DFT results

compound  case  method  remark  result
bare GaAs(111)A-(2×2)  neutral Mg atom on Ga's site, periodic surface cell, 1.66 nm²  RPBE//r2SCAN+rVV10  r2SCAN+rVV10 missed its lab check; a carrier lies partly on the slab's underside  E_seg from atomic layer 5 to the outermost atomic layer (negative if favourable) -0.13 eV; energy change on moving the solute from the fifth to the third atomic layer (negative if favourable) -0.17 eV
pristine (11-20) facet of AlN  neutral Sc atom on Al's site, slab area 1.07 nm² per cell  HSE06-D3(BJ)//r2SCAN+rVV10  r2SCAN+rVV10 missed its lab check  E_seg (layer 5 → top layer), negative if favourable -1.09 eV; segregation energy from the fifth atomic layer to the second atomic layer (negative if favourable) -0.10 eV; segregation energy, L5 → L3, negative if favored -0.07 eV; segregation energy from the fifth atomic layer to the fourth atomic layer (negative if favourable) 0.03 eV
bare GaAs(111)A-(2×2)  neutral Sn atom on Ga's site, periodic surface cell, 1.66 nm²  HSE06-D3(BJ)//r2SCAN+rVV10  r2SCAN+rVV10 missed its lab check  E_seg from atomic layer 5 to the outermost atomic layer (negative if favourable) -0.46 eV; energy change on moving the solute from the fifth to the third atomic layer (negative if favourable) -0.21 eV